Computed values

r2SCAN molecular dynamics predicts that one impact of a neutral 25 eV Ar atom on hydroxylated α-cristobalite SiO₂(101) with 4.9 nm⁻² single (≡Si–OH) silanols (incident along the normal, on a line that passes 0.60 Å from H 0.1 Å above the top and 1.31 Å from O 0.3 Å below the top, slab at 0 K, depths below the host's highest atom, negative above it) (remark: one trajectory, not a mean) has a distance from the impinging particle to its closest neighbor after 1.2 fs of simulation time of 2.98 angstrom, a distance from the impinging particle to its closest neighbor after 7.1 fs of simulation time of 2.34 angstrom, a distance from the impinging particle to its closest neighbor after 13 fs of simulation time of 1.76 angstrom, a distance from the impinging particle to its closest neighbor after 19 fs of simulation time of 1.53 angstrom, a distance from the impinging particle to its closest neighbor after 22 fs of simulation time of 1.71 angstrom and a distance from the impinging particle to its closest neighbor after 26 fs of simulation time of 1.94 angstrom.
DD-PBE0 on HSE06 geometries predicts that La on Zr's site next to Ta on Zr's site in monoclinic ZrO2 in P21/c (charge +1, spin 1/2, about C1 symmetry, nucleus: Zr with 7 O at 2.03 to 2.27 Å, 2.27 Å from the atom with the most spin) (remark: hardly checked against measurements for such a metal; a lower, rearranged state exists; the isotropic part lacks core polarization) has a ⁹¹Zr dipolar hyperfine term T (A∥ = a_iso + 2T) of 0.29 MHz.
rev-vdW-DF2 gives the band of the O-H stretch of hydrogen-bonded OH bonded to Ga and In (one mode per cell) at the reacting site before the step O-H* + HfCl4 → O-HfCl3* + HCl on amorphous InGaZnO4 with 6.9 OH per nm² (1.2 nm² cell) (remark: not checked against measurements; one small patch, and a learned potential made the glass) a surface-normal component of the infrared intensity per cell of 7.8 km/mol.
B3LYP-D4/C-PCM gives acid hydrolysis of the Si–O bond in the SiO₂ cluster model Si(OSiH₃)(OH)₂-OSiH₃ by aqueous H₃O⁺ (no further explicit waters, etchant at 1 mol/L, associative path) (remark: this method missed its lab check; with so few waters the barrier may be far off) an increase in Gibbs energy at 25 °C across the pair of points setting the barrier in ωB97M-V of 75.1 kJ/mol.
LAK on r2SCAN geometries gives lithium-doped CdTe (F-43m) with a dopant concentration of 2.3×10²⁰ atoms/cm³ (1.56% of the cadmium replaced) (periodic array of neutral dopants, at the undoped r2SCAN+rVV10 lattice, no spin-orbit coupling) (remark: the same calculation in HSE06 missed its lab check) an upward shift of the absorption onset energy of 0.184 eV, a hole Drude effective mass of 0.619 m0 and a bare plasma frequency ω_p of 0.709 eV.
PBE0-D3(BJ) on r2SCAN+rVV10 geometries gives the reaction La-O + CH3OH → La-OCH3 + H-O of one molecule with one La-O bond in LaAlO₃ in the amorphous state (at one 2.33 Å bond picked as typical, with the attacked La bonded to 7 O, and the leaving O to 1 Al and 2 La at angles of 98° and 131° to the bond) (remark: the same calculation in r2SCAN+rVV10 missed its lab check on reaction energies; a learned potential made the glass; other bonds change too; the search is unsure in glasses with a metal; the attacked bond doesn't fully break; includes a lasting rearrangement of the glass) a reaction energy relative to the gas-phase molecule and the pristine glass (negative = exothermic) of 1.04 eV.
PBEsol on rescaled r2SCAN geometries gives the Clᵢ defect in Ti₂N in P4₂/mnm, No. 136 (another low site, Cl next to 6 Ti and 2 N, 1.77 Å from the nearest ideal Ti site) (remark: not checked against measurements; the lowest interstitial has a host atom off its site, which may take a high barrier to reach) a ΔE vs. r2SCAN ground-state site (Cl coordinated by 6 Ti, off-site host N), excl. ZPE of 0.18 eV.
ωB97X-D3(BJ) predicts that the vapor-phase ligand metathesis of GaH(CH₃)₂ with SiH₄ giving GaH₂(CH₃) and SiH₃CH₃ has a singlet TS entropy relative to isolated reactants (T = 298 K, p = 1 bar) of -155.1 J/(mol K) and a ΔZPE‡ (singlet, relative to separated reactants) of 12.8 kJ/mol.
r2SCAN+rVV10 gives planar-constrained layered-hexagonal Al₀.₇₅Sc₀.₂₅N:As (As on 4.17% of anion sites) (stress-free, one quasi-random Al36Sc12N46As2 cell) (remark: not checked against measurements) a lattice constant a of 3.422 angstrom and a c lattice parameter of 4.357 angstrom.
LC-ωPBE-D3(BJ)/SMD//B3LYP-D4 predicts that the oxidation of the Ga–N bond in the GaN cluster model GaCl₂(H₂O)-NH₂ by Br₂ in aqueous solution (3 further explicit waters, etchant at 1 mol/L, multistep oxidation) (remark: this method missed its lab check; the vibrations don't confirm a saddle; includes the metal's uptake of water; the metal may hold too few waters) has a G_rel of the second TS (Br–Br bond rupture, 25 °C, zero at the isolated reactants) of 54.0 kJ/mol and a Gibbs free energy change at 25 °C on going from the separated reactants to transition state 4 (breaking of the Ga-N bond) of 43.6 kJ/mol.
optB88-vdW//rev-vdW-DF2 predicts that the reaction Mo(cyclo[CCHCHCHCH])(Cp)* → Mo(Cp)* + cyclo[CCHCHCHCH]* on Mo(111) (remark: this method puts whole depositions too far uphill; an adsorbate's ring lies on the surface, and has nearly left its metal) has a Δ_rE for separately adsorbed species of -0.36 eV.
PBEsol on r2SCAN geometries gives vacancy-assisted Ir migration in TiAl₃ in I4/mmm, No. 139 (starting from Ir on Al's site and a vacancy of Al, whose lowest pair has Ir moved to Ti's site) (remark: not checked against measurements; the host rearranges differently round the pair and the lone vacancy) a solute–vacancy binding enthalpy at 0 K (positive when the pair is bound) of 0.37 eV.